First-principles data

amorphous Si3N4 with 4.3 NH2 and 4.3 NH per nm², surface N atom (bonded to 2 H and Si, and to Ti of the adsorbate; donating 2 H bonds to N; 0.8 Å below the adsorbate-free surface's top heavy atom) beside intact adsorbed Ti(NMe2)4, coverage 0.86 per nm² | r2SCAN+rVV10 (remark: one small patch, and a learned potential made the glass; the surface is metastable, as it has a lower form; partly dissociated, with a bond stretched by over 18%; a bond of the surface opens) | shortest N–H bond 1.02 Å | longest N-H bond distance 1.04 Å | d(N–Si) 1.75 Å | length of the N-Ti bond to the adsorbed species 2.30 Å | H···N length of the shortest donated hydrogen bond 1.81 Å